[ωB97M-V/SMD//B3LYP-D4 with no outer waters] [Sb(C2O4)(OH)(H2O)]⁰(aq), distorted seesaw, singlet, ligand bound by 2 carboxyl O; ligand, in any protonation state: oxalate: minimum WBI of the Sb–O bonds to the ligand's carboxyl donor atoms = 0.45, largest antimony–carboxyl oxygen Wiberg bond order = 0.51, Sb–hydroxido Wiberg BO = 0.77, Wiberg bond index for Sb–O(aqua) = 0.26